First-principles data

amorphous Ga-Zn mixed oxide with a molar Ga-to-Zn ratio of 1:1, O atom (bonded to 1 Ga and 2 Zn; 2.93 Å from the defect) at an O vacancy holding one H (charge +1; as H on metal; the missing O was bonded to 2 Ga and 1 Zn; nearest metals Zn at 1.9 Å, Ga at 2.0 Å, Ga at 3.1 Å, Zn at 3.3 Å and Zn at 3.5 Å)
functional: HSE06 on r2SCAN geometries
remark: such values missed their lab check; a learned potential made the glass
nuclear quadrupole coupling constant C_Q of ¹⁷O: 5.73 MHz

amorphous Ga-Zn oxide (Ga:Zn = 5:1), O atom (bonded to 3 Ga; 3.36 Å from the defect) at an O vacancy (charge +2; the missing O was bonded to 3 Ga; nearest metals Ga at 2.6 Å, Ga at 2.7 Å, Ga at 2.8 Å, Ga at 3.0 Å and Ga at 3.4 Å)
functional: HSE06 on r2SCAN geometries
remark: such values missed their lab check; a learned potential made the glass
nuclear quadrupole coupling constant C_Q of ¹⁷O: 5.24 MHz

a-InGaZnO4 at a low density of 4.75 g/cm³, O atom (bonded to 2 In and 1 Ga; 3.92 Å from the defect) at an O vacancy (charge +2; the missing O was bonded to 3 In and 1 Ga; nearest metals In at 2.0 Å, In at 2.2 Å, Ga at 2.4 Å, In at 2.8 Å and Zn at 3.6 Å)
functional: LAK on r2SCAN geometries
remark: such values missed their lab check; a learned potential made the glass; includes a lasting rearrangement of the glass
nuclear quadrupole coupling constant C_Q of ¹⁷O: 4.75 MHz

amorphous In-Zn mixed oxide with a molar In-to-Zn ratio of 1:3, O atom (bonded to 2 In and 2 Zn; 3.83 Å from the defect) at an O vacancy (charge +2; the missing O was bonded to 4 Zn; nearest metals Zn at 1.9 Å, Zn at 2.1 Å, Zn at 2.4 Å, Zn at 2.9 Å and Zn at 2.9 Å)
functional: DFT-r2SCAN
remark: such values missed their lab check; a learned potential made the glass
nuclear quadrupole coupling constant C_Q of ¹⁷O: -3.43 MHz
EFG asymmetry parameter η: 0.61

a-InGaZnO (In:Ga:Zn = 1:4:1), O atom (bonded to 1 In and 2 Ga at 1.85 to 2.18 Å), pristine, quenched model 3
functional: HSE06 on r2SCAN geometries
remark: such values missed their lab check; a learned potential made the glass
nuclear quadrupole coupling constant C_Q of ¹⁷O: 6.58 MHz

amorphous Ga-Zn mixed oxide with a molar Ga-to-Zn ratio of 2:1, O atom (bonded to 1 Ga and 2 Zn; 2.45 Å from the defect) at an O vacancy with one H 2.0 Å away (charge -1; as H on metal; the missing O was bonded to 2 Ga and 2 Zn; the metals nearest to the vacant site are Ga at 1.5 Å, Zn at 1.6 Å, Ga at 2.0 Å, Zn at 2.7 Å and Zn at 2.8 Å)
functional: DFT-r2SCAN
remark: such values missed their lab check; a learned potential made the glass; metals trap two of the electrons
nuclear quadrupole coupling constant C_Q of ¹⁷O: 3.58 MHz
EFG asymmetry parameter η: 0.52

amorphous In-Ga-Zn oxide (In:Ga:Zn = 10:1:1), O atom (bonded to 4 In at 2.12 to 2.27 Å) (the higher in coupling of 2 such), defect-free, quenched sample 7
functional: HSE06 on r2SCAN geometries
remark: such values missed their lab check; a learned potential made the glass
nuclear quadrupole coupling constant C_Q of ¹⁷O: -2.22 MHz

amorphous In-Ga mixed oxide with a molar In-to-Ga ratio of 2:1, O atom (bonded to 3 In and 1 Ga; 2.53 Å from the defect) at an O vacancy holding one H (charge +1; as H on metal; the missing O was bonded to 4 In; nearest metals In at 2.0 Å, In at 2.3 Å, In at 2.4 Å, In at 2.5 Å and In at 3.3 Å)
functional: HSE06 on r2SCAN geometries
remark: such values missed their lab check; a learned potential made the glass; includes a lasting rearrangement of the glass
nuclear quadrupole coupling constant C_Q of ¹⁷O: -2.32 MHz

amorphous In-Ga-Zn oxide (In:Ga:Zn = 3:2:1), O atom (bonded to 2 In and 1 Ga; to 3 In and 1 Ga without the defect; 3.83 Å from the defect) at an O vacancy holding one H (charge -1; as H on metal; the missing O was bonded to 2 In and 2 Ga; nearest metals Ga at 1.6 Å, Ga at 1.7 Å, In at 2.5 Å, In at 2.9 Å and In at 3.5 Å)
functional: HSE06 on r2SCAN geometries
remark: such values missed their lab check; a learned potential made the glass; metals trap two of the electrons, and in HSE06 such forms are almost never as stable as charge +1; includes a lasting rearrangement of the glass
nuclear quadrupole coupling constant C_Q of ¹⁷O: 5.32 MHz

a-InGaZnO (In:Ga:Zn = 2:1:2), O atom (bonded to 2 In and 1 Ga at 1.84 to 2.17 Å), pristine, quenched model 5
functional: HSE06 on r2SCAN geometries
remark: such values missed their lab check; a learned potential made the glass
nuclear quadrupole coupling constant C_Q of ¹⁷O: 5.85 MHz

amorphous In-Ga oxide (In:Ga = 1:1), O atom (bonded to 1 In and 3 Ga; 3.27 Å from the defect) at an O vacancy with one H 3.4 Å away (charge -1; as H on metal; the missing O was bonded to 3 In and 1 Ga; the metals nearest to the vacant site are In at 1.5 Å, In at 2.0 Å, Ga at 2.2 Å, In at 3.3 Å and Ga at 3.6 Å)
functional: HSE06 on r2SCAN geometries
remark: such values missed their lab check; a learned potential made the glass; metals trap two of the electrons, and in HSE06 such forms are almost never as stable as charge +1
nuclear quadrupole coupling constant C_Q of ¹⁷O: 3.59 MHz

a-InGaZnO (In:Ga:Zn = 2:3:1), O atom (bonded to 1 In and 2 Ga at 1.84 to 2.18 Å), pristine, quenched model 7
functional: HSE06 on r2SCAN geometries
remark: such values missed their lab check; a learned potential made the glass
nuclear quadrupole coupling constant C_Q of ¹⁷O: 5.97 MHz